Computed values

Crystal	Space group	System	Theory	Remark	Result
YTaSb	P4/nmm	same cell size and shape as YHfSb	r²SCAN	-	density of states within about 0.2 eV of the Fermi level 0.615 states/eV per atom; Drude plasma energy (mean over directions) 3.428 eV; Drude plasma energy (in the basal plane) 3.776 eV; Drude plasma energy (along c) 2.598 eV; resistivity times mean free path, ρλ (mean over directions) 20.07 10⁻¹⁶ Ω m²; resistivity times mean free path, ρλ (in the basal plane) 16.66 10⁻¹⁶ Ω m²
ordered Sc0.5Al0.5N	Pmmn	ε_[100] = +1.5%, uniaxial	r²SCAN	-	calculated smallest direct gap 1.332 eV
Ti6O	P-31m	(11-20) biaxial strain, ε = +2%	HSE	-	density of states within about 0.2 eV of the Fermi level 0.494 states/eV per atom; energy relative to the unstrained cell 10.40 meV/atom; mean in-plane stress, positive in tension 5.382 GPa
TiGeSi	Fdd2	-	vdW-DF-C09	doubtful: it includes the strain energy of another functional's geometry	formation energy -0.54 eV/atom
MgIn2Se4	Fd-3m	-	AK13	-	mean electronic relative permittivity 5.832; long-wavelength refractive index (mean over directions) 2.415; birefringence (extraordinary less ordinary index) 0.000
LiGaC	F-43m	-	LC-ωPBE	-	calculated smallest direct gap 7.892 eV
AgAuO2	Cmcm	-	r²SCAN	doubtful: it relaxed to a cell whose proportions differ from the given one's by over 8%	calculated smallest direct gap 0.806 eV
IF3	Cmc2_1	under an applied pressure of 1 GPa	DSH	-	calculated band gap 4.57 eV
ordered In0.6Al0.4P0.4Sb0.6	R3m	(0001) biaxial strain, ε = +3%	SevenNet-0 (machine-learned potential)	-	energy relative to the unstrained cell 11.63 meV/atom; mean in-plane stress, positive in tension 2.001 GPa
ordered Ga0.2Sc0.8N	I4/m	-	HSE	-	volume 11.0 Å³/atom
Mg5OTe4	I-4m2	-	TASK	doubtful	hole mass (harmonic mean over directions) 0.774 m_e
ordered In0.4Ga0.6As0.8Sb0.2	R3m	(0001) biaxial strain, ε = -2%	r²SCAN	-	lowest optical phonon at the zone centre (negative if imaginary) 27.99 cm⁻¹